First-principles data

DD-PBE0 on HSE06 geometries predicts that the As–Fe complex (As_N–Fe_Ga) in wurtzite gallium nitride (charge +1, spin 2, about C3v symmetry, nucleus: Ga with 4 N at 1.94 to 2.00 Å, 4.66 Å from the atom with the most spin) (remark: may be spin-contaminated) has an e²qQ/h for ⁶⁹Ga of 12.8 MHz and a net spin within the atom's Voronoi cell of 0.003 electrons.

HSE gives the Ca–vacancy complex (Ca_Ga–V_O) in monoclinic gallium oxide (charge +2, spin 1/2, on the Ga site with 4 O at a mean 1.84 Å and the O site with 3 Ga at a mean 1.91 Å, about C1 symmetry, nucleus: Ga with 4 O at 1.82 to 1.85 Å, 3.33 Å from the atom with the most spin) an e²qQ/h for ⁶⁹Ga of 17.2 MHz, a nuclear quadrupole coupling asymmetry η of 0.55, a net spin within the atom's Voronoi cell of -0.002 electrons, a local s-channel spin population (PAW-sphere projection) of -0.001 electrons and an atomic p spin population ρ_p (PAW sphere) of -0.001 electrons.